First-principles data

monoclinic HfO2, interstitial Rh atom, spin-polarized, total moment 1 μB at charge state 0 and 0 μB at charge state -1; HSE06 + one-dimensional multiphonon theory (remark: one charge is never the lowest (negative U); one vibration describes it poorly; such values missed their lab check badly, and real capture can be far faster); electron capture cross-section σn at 300 K via direct multiphonon emission, defect charge q = 0 before capture: 1.3e-15 cm²; electron capture cross-section σn at 150 K via direct multiphonon emission, defect charge q = 0 before capture: 2e-15 cm²; electron capture cross-section σn at 450 K via direct multiphonon emission, defect charge q = 0 before capture: 9.9e-16 cm²; nonradiative electron capture coefficient at 300 K, direct multiphonon emission, for a center initially in charge state 0: 1.2e-08 cm³/s; Eσ for electron capture near 300 K, initial charge state q = 0: -0.02 eV
4H-SiC, interstitial B atom, spin-polarized, total moment 1 μB at charge state +2 and 0 μB at charge state +1; HISS + one-dimensional multiphonon theory with HSE06 coupling (remark: other routes probably dominate; such values missed their lab check badly, and real capture can be far faster); hole trapping cross-section at 300 K, direct multiphonon mechanism, trap charge +1 before capture: 1.6e-23 cm²
β-Si3N4, interstitial H atom, net magnetization 1 μB (q = 0), 0 μB (q = -1), metastable geometry for q = 0; r²SCAN + one-dimensional multiphonon theory with HSE06 coupling (remark: one charge is never the lowest (negative U); from an extrapolated curve; near or past the s-wave limit, so it only shows fast capture; such values missed their lab check badly, and real capture can be far faster); hole trapping cross-section at 300 K, direct multiphonon mechanism, trap charge -1 before capture: 4.7e-13 cm²